According to HSE06, a Hf atom (bonded to 6 O at 2.02 to 2.81 Å; 3.1 Å from the defect's centre; 1.1 Å into the monoclinic HfO2 from the interface) at an O vacancy (charge -2; 3.4 Å into the monoclinic HfO2 from the interface) in a stack of m-HfO2(001) on a-SiO2 (remark: one small model of the interface) has an IAO partial charge on Hf in the ground state of 1.38 e.